When zinc-doped SiGe (F-43m) with a dopant concentration of 7.3×10²⁰ atoms/cm³ (3.12% of the silicon replaced) (chemically ordered alloy, periodic neutral impurities, r2SCAN lattice of the undoped host, spin-orbit coupling neglected) is calculated with HSE06 on r2SCAN geometries (remark: not checked against measurements), the number of free holes per dopant is 2 and the calculated band gap of the undoped host is 1.091 eV. When Si3Ge (P-4m2) with Tl on 12.5% of the Ge sites (1.5×10²¹ cm⁻³) (ordered alloy, periodic array of neutral dopants, at the undoped r2SCAN lattice, no spin-orbit coupling) is calculated with TASK on r2SCAN geometries (remark: not checked against measurements), the number of free holes per dopant is 1. We ran LAK on r2SCAN geometries on AlSb (F-43m) with Ge on 6.25% of the Sb sites (1.1×10²¹ cm⁻³) (periodic array of neutral dopants, at the undoped r2SCAN+rVV10 lattice, no spin-orbit coupling) (remark: not checked against measurements) and found that its number of free holes per dopant is 1. We ran r2SCAN on r2SCAN+rVV10 geometries on 2H-MoS2 (P63/mmc) with Ta on 3.12% of the Mo sites (5.8×10²⁰ cm⁻³) (bulk layered crystal, periodic array of neutral dopants, at the undoped r2SCAN+rVV10 lattice, no spin-orbit coupling) (remark: not checked against measurements) and found that its number of free holes per dopant is 1. When AlP (F-43m) with C on 1.56% of the P sites (3.8×10²⁰ cm⁻³) (periodic array of neutral dopants, at the undoped r2SCAN lattice, no spin-orbit coupling) is calculated with DFT-r2SCAN (remark: not checked against measurements), the number of free holes per dopant is 1. We ran DFT-r2SCAN on arsenic-doped ZnTe (F-43m) with a dopant concentration of 5.6×10²⁰ atoms/cm³ (3.12% of the tellurium replaced) (periodic impurity array (q = 0), undoped r2SCAN+rVV10 latt. params., w/o SOC) (remark: not checked against measurements) and found that its number of free holes per dopant is 1. When zinc-doped InSb (F-43m) with a dopant concentration of 9.0×10²⁰ atoms/cm³ (6.25% of the indium replaced) (periodic impurity array (q = 0), undoped r2SCAN+rVV10 latt. params., w/o SOC) is calculated with TASK on r2SCAN geometries (remark: not checked against measurements), the number of free holes per dopant is 1. We ran DFT-r2SCAN on heavily silicon-doped BP (F-43m, 1.3×10²¹ dopant atoms/cm³ on 3.12% of the phosphorus sites) (periodic dopants in the neutral charge state, lattice vectors of the r2SCAN-relaxed undoped host, spin-orbit effects omitted) (remark: not checked against measurements) and found that its number of free holes per dopant is 1.